Computed values

Crystal, Theory, Remark, Work of interfacial separation [J/m²]
trigonal Pd3P2S8(0001) with a cubic LaH2(111) overlayer, r2SCAN+rVV10, this method failed a lab check: work of separation, 0.64